{"formula": "monoclinic hafnium oxide", "sg": "P21/c, No. 14", "case": "N-Li pair (N_O–Li_i), lowest formation energy configuration for each q", "xc": "DD-r²SCAN", "remark": "the pair may not be bound; its two charges lie on unlike sites or axes; not checked against measurements", "(2+/0) thermodynamic transition level above the valence band edge [eV]": 1.82, "rate of change with pressure of ET − EV for the (+2/0) level [meV/GPa]": -2, "pressure coefficient of the (+2/0) transition level relative to the conduction band, as depth below the CBM [meV/GPa]": 10}
{"formula": "amorphous Si3N4 slab terminated by F (4.3 per nm²) and NH (4.3 per nm²)", "case": "reaction N-H* + MoCl5 → N-MoCl4* + HCl, simulation cell cross-section 1.16 nm²", "xc": "optB88-vdW//r²SCAN+rVV10", "remark": "not checked against measurements; its edge-sharing tetrahedra may be unusually reactive; one patch of a glass that a learned potential made; the slab has a lower form", "ΔE_rxn (separated reactants → adsorbed products) [eV]": -0.94, "ΔEr for non-interacting reactants going to non-interacting products [eV]": -0.49, "reaction energy for desorption of the gaseous product [eV]": 0.45}
{"formula": "amorphous InGaZnO4 generated with a cooling rate of 3 K/ps", "case": "Ga atom (neighbours O at 1.81, 1.83, 1.86 and 1.88 Å; nearest metal In at 2.91 Å), quenched structure 2, no defects", "xc": "r²SCAN", "remark": "not checked against measurements; a learned potential made the glass", "initial-state Ga 1s core-level binding energy shift relative to the Ga average in the defect-free film [eV]": -0.22}
{"formula": "free-standing ZrO2 slab (parent phase: tetragonal P42/nmc, orientation: (001), cation layers: 8)", "case": "clean slab, indexed to a 3.6 × 3.6 × 5.2 Å bulk cell", "xc": "r²SCAN+rVV10", "remark": "not checked against measurements", "surface energy σ (mean of both faces) [J m-2]": 1.65, "ΔE vs. bulk monoclinic (P21/c) [meV per cation]": 393.8, "energy of the uncleaved crystal above the bulk monoclinic phase (space group P21/c) [meV per cation]": 60.9, "absolute difference in E_vac between the top and bottom surfaces [eV]": 0.00}
{"formula": "an isolated pair of neutral Rh and Lu atoms", "case": "lowest electronic state found", "xc": "scalar-relativistic r²SCAN", "highest occupied molecular orbital (HOMO) energy at r = 1.4 Å [eV]": -3.54, "highest occupied molecular orbital (HOMO) energy at r = 1.5 Å [eV]": -3.71, "highest occupied molecular orbital (HOMO) energy at r = 1.6 Å [eV]": -3.87, "highest occupied molecular orbital (HOMO) energy at r = 1.8 Å [eV]": -4.25, "highest occupied molecular orbital (HOMO) energy at r = 2 Å [eV]": -4.48}
{"formula": "Al7 B1 N8", "sg": "Cm, No. 8", "case": "Sn-for-B substitution (Sn_B), alloy with ordered site occupancies", "xc": "r²SCAN with HSE06 band edges", "remark": "the host's gap may be too narrow; this method missed its lab check", "(+/−) thermodynamic transition level above the valence band edge [eV]": 3.89, "(+/−) thermodynamic transition level below the conduction band edge [eV]": 1.20}
{"formula": "methyl-terminated amorphous SiO2 with residual OH (2.8 Si-CH3 and 1.4 OH per nm²), a model of SiOCH", "case": "tricarbonyl(2,3-dimethylbutadiene)ruthenium adsorbed, 1.45 nm² surface unit cell, gas-phase pressure of 10 Pa", "xc": "transition-state theory on HSE06-D3(BJ)//r²SCAN+rVV10", "remark": "not checked against measurements; one patch of a glass that a learned potential made; the slab may have a lower form", "log₁₀ of the equilibrium fractional surface coverage of the undissociated molecule at 250 °C, reactions excluded": -8.2}
{"formula": "wet-etch reaction in which OH⁻(aq) splits the Si-Cl bond at a residual Cl site of SiO2 represented by the cluster Si(OSiH3)3-Cl", "case": "adduct-free direct pathway, 1 M etchant, 3 added explicit waters", "xc": "ωB97M-V/SMD//B3LYP-D4", "remark": "this method missed its lab check", "gas-phase electronic term ΔE‡_gas of the Gibbs energy of activation at 25 °C [kJ mol⁻¹]": -106.1, "implicit-solvent correction to the activation free energy at 25 °C [kJ mol⁻¹]": 68.6, "ZPE part of the Gibbs barrier (25 °C) [kJ mol⁻¹]": 14.7, "thermal enthalpy contribution to the Gibbs free energy of activation at 25 °C [kJ mol⁻¹]": -4.7, "contribution of the entropy of activation to ΔG‡ at 25 °C (−TΔS‡) [kJ mol⁻¹]": 71.9}
{"formula": "supported Co_3 cluster on bare GaAs(110)", "case": "lowest-energy motif found, surface reactions not excluded", "xc": "r²SCAN+rVV10", "remark": "this method missed its lab check; an atom lies within the surface; it reacts with the surface, and a lower structure may well be missing; its magnetic state differs between methods; the reference is hcp Co, though this method puts fcc lower", "energy per atom above the bulk-metal reference [eV]": 1.29}
{"formula": "decomposition of chemisorbed or physisorbed CH3CH2CHC to surface-bound CH3CHCHC and H on Al/Rh-terminated RhAl(110)", "xc": "harmonic transition-state theory on rev-vdW-DF2", "remark": "this method missed its lab check on barriers", "log10 of the forward rate constant in s⁻¹ at 200 °C": 5.3, "log10 of the forward rate constant in s⁻¹ at 300 °C": 6.6, "log10 of the forward rate constant in s⁻¹ at 400 °C": 7.5, "log10 kb (s⁻¹ per site, unit coverages) at 300 °C": 7.3}
{"formula": "O vacancy holding one H in amorphous In-Ga oxide (In:Ga = 1:5)", "case": "mean of the values at the individual sites", "xc": "HSE", "remark": "a learned potential made the glass; not checked against measurements", "ΔE‡ of the lowest-barrier H hop among metals, defect charge +1 [eV]": 1.47, "min. single-hop energy barrier for hydroxyl formation from H bound to metal, charge state +1 [eV]": 1.34}
{"formula": "(100) facet of δ-ZnCl2", "case": "reaction Zn(CH3CN)2* + 2 Cl* → Zn vacancy + ZnCl2(CH3CN)2(g) at a top Zn atom (originally bonded to 4 Cl), 1.82 nm^2 surface supercell", "xc": "r²SCAN+rVV10", "remark": "not checked against measurements; a state may be metastable", "E_des(etch product) [eV]": 2.27}
{"formula": "clean TiN(100)", "case": "F atom (bonded to N; one of 3 alike) of intact adsorbed NF3, adsorbed at an areal density of 0.86/nm²", "xc": "PBEsol ΔSCF on r²SCAN+rVV10 geometries", "remark": "not checked against measurements; at best metastable, as a reacted form is lower", "chemical shift of the fluorine 1s binding energy relative to fluorine bonded to nitrogen in NF3 vapour, corrected by adding the work function of the adsorbate-free surface [eV]": -5.03}
{"formula": "a single Al adatom on Al(111) under 1.5% of biaxial tension", "xc": "r²SCAN+rVV10", "nearest Al neighbor distance in the transition-state geometry of the most favorable hop [Å]": 2.61, "saddle-point height over the outermost atom of the clean surface, lowest-energy hopping path [Å]": 1.99, "Bader charge at the transition state of the lowest-barrier hop [e]": 0.14, "magnitude of the adatom's Hirshfeld magnetic moment (spin only) at the easiest hop's transition state [μB]": 0.00}
{"formula": "B-doped rocksalt Al0.67Sc0.33N with 12.5% of the cation sites substituted", "case": "σ = 0, single SQS configuration, Al26Sc16B6N48", "xc": "GGA-PBEsol", "remark": "the same calculation in r2SCAN+rVV10 missed its lab check", "energy referenced to the wurtzite polymorph [meV per formula unit]": 73.7}
{"formula": "amorphous In-Zn oxide (In:Zn = 1:3)", "case": "O atom (bonded to 4 Zn; 2.46 Å from the defect) at interstitial H (charge -1; as H on metal; nearest metals Zn at 1.7 Å, Zn at 1.8 Å, Zn at 2.5 Å, Zn at 2.6 Å and Zn at 3.0 Å)", "xc": "r²SCAN", "remark": "not checked against measurements; a learned potential made the glass; usually not the lowest form at this charge; includes a lasting rearrangement of the glass; without the cell's charged background, about 0.2 eV higher per unit of positive charge; with the core hole its sign may differ", "initial-state O 1s core-level binding energy shift relative to the O average in the defect-free film [eV]": -0.43, "change in the atom's initial-state O 1s binding energy on introducing the defect [eV]": -0.05}